r²SCAN run on ReLi2O4 in Cmce finished: maximum magnetic moment on an individual atom = 0.28 μ_B, magnetization = 0.00 T, lowest energy among non-FM spin configurations, referenced to FM = -59.7 meV per magnetic atom